| Crystal | System | Method | Remark | Result |
|---|---|---|---|---|
| amorphous Al2O3 with 7.2 OH per nm² | reaction Mo(CO)6 → Mo(CO)5* + CO at a full inhibitor layer of benzenethiol (bound by PhSH + OH* → C6H5S* + H2O; 2.7 per nm²), 1.11 nm² cell | optB88-vdW//r2SCAN+rVV10 | not checked against measurements; an unconfirmed saddle; one patch of a glass that a learned potential made; the slab has a lower form | apparent barrier (transition state vs. separated reactants) 1.56 eV; Ea from the adsorbed state 2.64 eV |
| a-Si₃N₄ surface bearing 4.3 NH₂ groups and 4.3 NH groups per nm² | reaction [C2H3O2]* + WCl5 → Cl* + [C2H3O2]WCl4 at a full inhibitor layer of acetic acid (bound by AcOH + NH2* → C2H3O2* + NH3; 4.3 per nm²), 1.16 nm² supercell | r2SCAN+rVV10 | not checked against measurements; its edge-sharing tetrahedra may be unusually reactive; one patch of a glass that a learned potential made; the slab has a lower form | apparent barrier (transition state vs. separated reactants) 0.30 eV; Ea from the adsorbed state 1.33 eV; reaction energy including product desorption, relative to the separated reactants -0.13 eV |
| Ru(0001) (clean surface) | reaction Ru(C6H6)(chd) → Ru(chd)* + C6H6* (Ru(C6H6)(chd) = (benzene)(1,3-cyclohexadiene)ruthenium) at a full inhibitor layer of acetylacetone (enol) (bound by Hacac → C5H7O2* + ½ H2; 2.5 per nm²), 1.57 nm² supercell | optB88-vdW//r2SCAN+rVV10 | not checked against measurements; from a constrained structure, not a true saddle; the inhibitors move aside, over an unknown barrier; the true top may be higher | apparent barrier (transition state vs. separated reactants) 1.47 eV; Ea from the adsorbed state 2.49 eV; ETS(inhibited) − ETS(uninhibited), each at its best site 3.86 eV |
| amorphous SiO₂ film surface with an areal OH density of 4.1/nm² | reaction O-[C4H12NSi]* + HfCl4 → O-HfCl3* + [C4H12NSi]Cl at a full inhibitor layer of bis(dimethylamino)dimethylsilane (bound by SiMe2(NMe2)2 + H* → SiC4H12N* + C2H7N; 2.1 per nm²), less one molecule per cell,, 1.45 nm² supercell | ωB97M-V//r2SCAN+rVV10 | not checked against measurements; one patch of a glass that a learned potential made; the reference layer relaxed to a lower form; the slab has a lower form | apparent barrier (transition state vs. separated reactants) 0.57 eV; Ea from the adsorbed state 1.97 eV; ΔEr for forming the adsorbed products from the non-interacting reactants -0.38 eV; reaction energy including product desorption, relative to the separated reactants -0.01 eV |
| bare Cu(111) | reaction Mo(cht)(CO)3 → C10H7MoO3* + H* (by C-H scission; Mo(cht)(CO)3 = tricarbonyl(cycloheptatriene)molybdenum), 0.88 nm² cell | RPBE//r2SCAN+rVV10 | r2SCAN+rVV10 missed its lab check on barriers; crowded by its periodic images | apparent barrier (transition state vs. separated reactants) 2.36 eV |
| hydroxylated m-ZrO₂(1̄11), bridging OH coverage 4.5 nm⁻² | reaction O-H* + HfCp(NMe2)3 → O-Hf(NMe2)3* + CpH (HfCp(NMe2)3 = (cyclopentadienyl)tris(dimethylamido)hafnium), 1.33 nm² supercell | ωB97M-V//r2SCAN+rVV10 | r2SCAN+rVV10 missed its lab check on barriers; other bonds change too | apparent barrier (transition state vs. separated reactants) -0.85 eV |
| amorphous HfO2 with 6.7 OH per nm² | reaction Hf(NMe2)4 → HfC8H24N4(H)* (in which the surface's O-H bond parts, with what it took from the surface in brackets; Hf(NMe2)4 = tetrakis(dimethylamido)hafnium) at a full inhibitor layer of CF3COOH (bound by CF3COOH + OH* → C2O2F3* + H2O; 4.2 per nm²), less one molecule per cell,, 1.19 nm² cell | r2SCAN+rVV10 | not checked against measurements; from a constrained structure, not a true saddle; one patch of a glass that a learned potential made | apparent barrier (transition state vs. separated reactants) -0.88 eV; Ea from the adsorbed state 0.08 eV; ETS(inhibited) − ETS(uninhibited), each at its best site 1.57 eV |
| organosilicate glass (SiCOH) with CH2 as a quarter of its bridges (modelled as Si32C16O48H32) | reaction Si-C + H2O → Si-OH + H-C of one molecule with one Si-C bond, at one 1.86 Å bond picked for a low transition state, with the attacked Si bonded to 3 O and 1 C, and the leaving C to 2 H and 2 Si at angles of 110°, 110° and 112° to the bond | r2SCAN on r2SCAN+rVV10 geometries | barely checked against measurements; the glass is a bond-switching model; probably about 0.2 eV too low, to judge by coupled cluster on molecules | ΔE‡ (relative to the separated gas molecule and glass) 1.65 eV; E_act with respect to the molecule's most favorable state next to the bond 2.02 eV |